Simulation summary

| Crystal | Symmetry | System | Functional | Result |
|---|---|---|---|---|
| CaAg2GeO4 | I-42m | +0.8% uniaxial strain along [100] | PBEsol | E_strained − E_unstrained 0.106 meV atom⁻¹; uniaxial stress σ (positive in tension) 0.306 GPa |
| ordered Sn0.375Si0.125Ge0.5 | #156 | +1.5% biaxial strain in (0001), no Poisson relaxation | PET-MAD-S 1.6 (machine-learned potential) | E_strained − E_unstrained 4.840 meV atom⁻¹; avg. in-plane stress (+ = tension) 1.847 GPa |
| BaPbSn2S4 | #12 | under biaxial strain of +1.5% in the (010) plane | PBEsol | E_strained − E_unstrained 2.846 meV atom⁻¹; avg. in-plane stress (+ = tension) 1.171 GPa |
| Si5CGe4 | R3m | +2% uniaxial strain along [0001] | MACE-MPA-0 (machine-learned potential) | E_strained − E_unstrained 3.029 meV atom⁻¹; uniaxial stress σ (positive in tension) 2.475 GPa |
| FeB-type YPt | #62 | uniaxially strained by -2.4% along [001] | PET-MAD-S 1.6 (machine-learned potential) | E_strained − E_unstrained 3.230 meV atom⁻¹; uniaxial stress σ (positive in tension) -2.016 GPa |
| MnFe2 | P-3m1 | +1.5% biaxial strain in the (0001) plane, other dimensions held | MACE-MPA-0 (machine-learned potential) | E_strained − E_unstrained 4.923 meV atom⁻¹; avg. in-plane stress (+ = tension) 4.650 GPa |
| ordered Hf0.5Zr0.5N | #187 | under biaxial strain of +1.5% in the (11-20) plane | PET-MAD-S 1.6 (machine-learned potential) | E_strained − E_unstrained 8.988 meV atom⁻¹; avg. in-plane stress (+ = tension) 7.993 GPa |
| ordered Na3.5Li0.5B2O5 | #1 | under biaxial strain of +2% in the (001) plane | SevenNet-l3i5 (machine-learned potential) | E_strained − E_unstrained 1.499 meV atom⁻¹; avg. in-plane stress (+ = tension) 0.743 GPa |